Computed values

A sheet of Au2BrI [P42cm] (4 layers) was studied in HISS (remark: doubtful), where its electron affinity equals 2.6 eV.

Within PBEsol, a (100) slab of MgGaAs [C2, no. 5] (film thickness 3.7 Å) is found to have an electron affinity of 4.3 eV.

The (100) surface of CaMgGe [Pnma] (7.4 Å film) was studied in r2SCAN, where its electron affinity equals 1.8 eV.

A (100) slab of In4AlSb5 [I-4m2, no. 119] (film thickness 9.1 Å) was studied in LDA, where its electron affinity equals 4.1 eV.

The (001) surface of SrZnCl4 [I41/a] (7.1 Å film) was studied in SG4, where its electron affinity equals 2.9 eV.

A (11-20) slab of GdCuO2 [R-3m, no. 166] (film thickness 3.6 Å) was studied in HSE06, where its electron affinity equals 1.7 eV.

Within HSE12, a sheet of Sn2ZnO3 [Pmn21] (2 layers) is found to have an electron affinity of 2.8 eV.

Within HSE12s, the (110) surface of Ba2V2O7 [C2/m] (6.2 Å film) is found to have an electron affinity of 1.6 eV.

A (010) slab of Li2PbO3 [C2/c, no. 15] (film thickness 9.3 Å) was studied in PBEsol, where its electron affinity equals 4.3 eV.

A sheet of Ca2PbI6 [P-31m, no. 162] (1L) was studied in rVV10, where its electron affinity equals 3.2 eV.

Within PBEsol, a (010) slab of InAlN2 [Pna21, no. 33] (film thickness 10.0 Å) is found to have an electron affinity of 4.3 eV.

A sheet of In2TeS [R3m, no. 160] (1L) was studied in LDA (remark: doubtful), where its electron affinity equals 5.1 eV.

The (010) surface of Cd3Se2Te [Cc] (11.4 Å film) was studied in HISS, where its electron affinity equals 4.1 eV.

Within PBEsol, a (11-20) slab of YZnAsO [R-3m, no. 166] (film thickness 9.8 Å) is found to have an electron affinity of 3.1 eV.

A sheet of ZrSe2Cl2 [C2/m] (1 layer) was studied in LDA, where its electron affinity equals 4.7 eV.

A (100) slab of KCaBrI2 [P21/m, no. 11] (film thickness 17.5 Å) was studied in r2SCAN, where its electron affinity equals 2.2 eV.